Task: estimate the CCSD(T)//ωB97X-D3(BJ) result for the gas-phase ion-pair dissociation e⁻ + SeBr(NH2) → Se(NH2)⁺ + Br⁻ + e⁻ (remark: not checked against measurements).
Answer: thermochemical threshold at 0 K 7.29 eV

Task: estimate the r2SCAN-D4//ωB97X-D3(BJ) result for the gas-phase dissociative ionization e⁻ + HfF4(OH2) → HfF3(OH2) + F⁺ + 2 e⁻ (remark: not checked against measurements).
Answer: thermochemical threshold at 0 K 24.47 eV

Q: What does ωB97M-V//ωB97X-D3(BJ) give for the gas-phase dissociative electron attachment e⁻ + InMe2(OH2) → InMe(OH2) + CH3⁻ (remark: not checked against measurements)?
A: The thermochemical threshold at 0 K is 1.13 eV.

Q: What does r2SCAN-D4//ωB97X-D3(BJ) give for the gas-phase ion-pair dissociation e⁻ + IrHF → IrH⁺ + F⁻ + e⁻ (remark: not checked against measurements; a ground state's spin is unsure)?
A: The thermochemical threshold at 0 K is 9.61 eV.

Task: estimate the ωB97M-V//ωB97X-D3(BJ) result for electron-impact ion-pair formation from gas-phase WF5(OH) yielding WF5⁺ and OH⁻ (remark: not checked against measurements).
Answer: thermochemical threshold at 0 K 11.47 eV

Task: estimate the r2SCAN-D4//ωB97X-D3(BJ) result for the gas-phase dissociative ionization e⁻ + TaCl(OMe) → TaCl⁺ + OCH3 + 2 e⁻ (remark: not checked against measurements; a ground state's spin is unsure).
Answer: thermochemical threshold at 0 K 12.72 eV

Q: What does CCSD(T)//ωB97X-D3(BJ) give for the gas-phase dissociative ionization e⁻ + Ru(dmbd) → Ru + dmbd⁺ + 2 e⁻ (dmbd: 2,3-dimethylbutadiene) (remark: not checked against measurements; some of this molecule's thresholds have a large triples correction; an atom's spin-orbit lowering may be too small)?
A: The thermochemical threshold at 0 K is 11.22 eV.

Task: estimate the r2SCAN-D4//ωB97X-D3(BJ) result for the gas-phase dissociative electron attachment e⁻ + In(SH) → In + SH⁻ (remark: not checked against measurements).
Answer: thermochemical threshold at 0 K 1.00 eV

Task: estimate the ωB97M-V//ωB97X-D3(BJ) result for dissociative electron ionisation of an isolated SbHF2 molecule into SbF2⁺, atomic hydrogen and 2 outgoing electrons (remark: not checked against measurements).
Answer: thermochemical threshold at 0 K 11.32 eV

Task: estimate the ωB97M-V//ωB97X-D3(BJ) result for the gas-phase ion-pair formation e⁻ + Ir(C5Me5)(cod) → Ir(cod)⁺ + C5Me5⁻ + e⁻ (cod: 1,5-cyclooctadiene) (remark: not checked against measurements).
Answer: thermochemical threshold at 0 K 9.77 eV

Task: estimate the ωB97M-V//ωB97X-D3(BJ) result for the gas-phase DI process e⁻ + SnCl3(O2CH) → 2e⁻ + SnCl3⁺ + O2CH (remark: not checked against measurements).
Answer: thermochemical threshold at 0 K 12.33 eV

Task: estimate the B2GP-PLYP-D3(BJ)//ωB97X-D3(BJ) result for the gas-phase DEA reaction BBr2 + e⁻ → BBr⁻ + Br (remark: not checked against measurements).
Answer: thermochemical threshold at 0 K 2.65 eV

Task: estimate the B2GP-PLYP-D3(BJ)//ωB97X-D3(BJ) result for the gas-phase dissociative ionization e⁻ + WCl5(NCMe) → WCl5 + MeCN⁺ + 2 e⁻ (NCMe: acetonitrile) (remark: not checked against measurements).
Answer: thermochemical threshold at 0 K 12.97 eV

Task: estimate the PBE0-D3(BJ)//ωB97X-D3(BJ) result for the gas-phase dissociative electron attachment e⁻ + SiMe2(NiPr2) → SiMe(NiPr2)⁻ + CH3 (remark: not checked against measurements).
Answer: thermochemical threshold at 0 K 2.22 eV

Q: What does r2SCAN-D4//ωB97X-D3(BJ) give for the gas-phase dissociative electron attachment e⁻ + ZrCp(NMe2)3 → ZrCp(NMe2)2⁻ + NMe2 (remark: not checked against measurements; a ground state's spin is unsure)?
A: The thermochemical threshold at 0 K is 3.29 eV.

Task: estimate the ωB97M-V//ωB97X-D3(BJ) result for the gas-phase dissociative electron attachment e⁻ + Ga(tBu) → Ga⁻ + tBu (remark: not checked against measurements; an atom's spin-orbit lowering may be too small).
Answer: thermochemical threshold at 0 K 1.95 eV

Task: estimate the CCSD(T)//ωB97X-D3(BJ) result for the gas-phase ion-pair formation e⁻ + ZnMe(NEtMe) → Zn(NEtMe)⁺ + CH3⁻ + e⁻ (remark: not checked against measurements).
Answer: thermochemical threshold at 0 K 10.59 eV

Q: What does B2GP-PLYP-D3(BJ)//ωB97X-D3(BJ) give for the gas-phase ion-pair formation e⁻ + AlEtCl → AlCl⁻ + C2H5⁺ + e⁻ (remark: not checked against measurements)?
A: The thermochemical threshold at 0 K is 9.22 eV.

Task: estimate the PBE0-D3(BJ)//ωB97X-D3(BJ) result for the gas-phase dissociative ionization e⁻ + ZrCpCl3 → ZrCl3 + Cp⁺ + 2 e⁻ (remark: not checked against measurements).
Answer: thermochemical threshold at 0 K 12.42 eV

Task: estimate the ωB97M-V//ωB97X-D3(BJ) result for the gas-phase ion-pair formation e⁻ + IrCp(CO)(py) → Ir(CO)(py)⁺ + Cp⁻ + e⁻ (py: pyridine) (remark: not checked against measurements).
Answer: thermochemical threshold at 0 K 8.22 eV

Task: estimate the r2SCAN-D4//ωB97X-D3(BJ) result for the gas-phase ion-pair formation e⁻ + TiCl3(O2CH) → TiCl3⁻ + O2CH⁺ (rearranged) + e⁻ (remark: not checked against measurements).
Answer: thermochemical threshold at 0 K 9.99 eV

Q: What does PBE0-D3(BJ)//ωB97X-D3(BJ) give for the gas-phase dissociative electron attachment e⁻ + Rh(NH2) → Rh + NH2⁻ (remark: not checked against measurements; a ground state's spin is unsure; an atom's spin-orbit lowering may be too small)?
A: The thermochemical threshold at 0 K is 1.96 eV.

Task: estimate the ωB97M-V//ωB97X-D3(BJ) result for the gas-phase dissociative electron attachment e⁻ + CpH → Cp⁻ + H (parent molecule: cyclopentadiene) (remark: not checked against measurements).
Answer: thermochemical threshold at 0 K 1.65 eV

Q: What does r2SCAN-D4//ωB97X-D3(BJ) give for the gas-phase ion-pair formation e⁻ + HfCp2(NH2) → HfCp(NH2)⁺ + Cp⁻ + e⁻ (remark: not checked against measurements)?
A: The thermochemical threshold at 0 K is 8.81 eV.